Q: What does RPBE give for a (1 1 0)-oriented orthorhombic MoReS2Te2 surface (Imm2) (15.0 Å film)?
A: The density of states within about 0.2 eV of the Fermi level is 0.304 states/eV per atom.

Task: estimate the GGA-PBE result for a (10-10)-oriented rhombohedral Ti2CO surface (R-3m) (3.5 Å film).
Answer: density of states within about 0.2 eV of the Fermi level 0.631 states/eV per atom

Task: estimate the GGA-PBEsol result for monoclinic Ta-W-Mo compound TaW2Mo (C2/c) (remark: doubtful).
Answer: density of states within about 0.2 eV of the Fermi level 0.401 states/eV per atom

Task: estimate the GGA-PBEsol result for a (1 1 0)-oriented rock-salt NiO surface (8.7 Å film) (remark: not the ground state; doubtful).
Answer: density of states within about 0.2 eV of the Fermi level 0.999 states/eV per atom, spin polarisation near the Fermi level -20.92 % and largest spin moment on one atom 0.733 μB

Task: estimate the GGA-PBE result for the (1 1 0) surface of monoclinic Nb4V2C3 (niobium vanadium carbide) (C2/m) (6.0 Å film).
Answer: density of states within about 0.2 eV of the Fermi level 0.926 states/eV per atom

Q: What does GGA-PBE give for a (0001) film of K (about 8 Å thick, with Rb for the outermost K)?
A: The density of states within about 0.2 eV of the Fermi level is 0.773 states/eV per atom.

Q: What does LDA (VWN) give for a (0001)-oriented A7 Sb surface (14.7 Å film)?
A: The density of states within about 0.2 eV of the Fermi level is 0.118 states/eV per atom.

Q: What does GGA-PBEsol give for Hf2Si (I4/mcm)?
A: The density of states within about 0.2 eV of the Fermi level is 0.400 states/eV per atom.

Q: What does r²SCAN give for a (0 0 1)-oriented orthorhombic Co-Cu compound Co4Cu surface (Immm) (18.2 Å film)?
A: The density of states within about 0.2 eV of the Fermi level is 0.761 states/eV per atom, the spin polarisation near the Fermi level is -63.44 % and the largest spin moment on one atom is 1.946 μB.

Task: estimate the GGA-PBE result for the (1 0 0) surface of orthorhombic PtPdSi2 (platinum palladium silicide) (Pmn2_1) (3.6 Å film).
Answer: density of states within about 0.2 eV of the Fermi level 0.630 states/eV per atom

Task: estimate the GGA-PBEsol result for a (0 0 1)-oriented monoclinic Al-Cu compound Al2Cu surface (C2/m) (18.0 Å film).
Answer: density of states within about 0.2 eV of the Fermi level 0.347 states/eV per atom

Q: What does GGA-PBE give for a (1 0 0)-oriented orthorhombic Ru-Ir compound Ru3Ir surface (Imm2) (4.0 Å film)?
A: The density of states within about 0.2 eV of the Fermi level is 1.617 states/eV per atom.

Task: estimate the GGA-PBE result for the (0 0 1) surface of orthorhombic FeB (iron boride) (Pnma) (5.9 Å film).
Answer: density of states within about 0.2 eV of the Fermi level 0.590 states/eV per atom, spin polarisation near the Fermi level -49.36 % and largest spin moment on one atom 1.920 μB

Q: What does GGA-PBEsol give for the (100) surface of FeBiI (Pmn21) (9.3 Å film) (remark: doubtful)?
A: The density of states within about 0.2 eV of the Fermi level is 0.683 states/eV per atom.

Task: estimate the GGA-PBE result for a (001) film of Li-Zn compound LiZn (about 7 Å thick, with Cd for the outermost Li) (remark: doubtful).
Answer: density of states within about 0.2 eV of the Fermi level 0.321 states/eV per atom

Q: What does WC give for a (0 0 1)-oriented C11b Hf2Cu surface (16.8 Å film)?
A: The density of states within about 0.2 eV of the Fermi level is 1.407 states/eV per atom.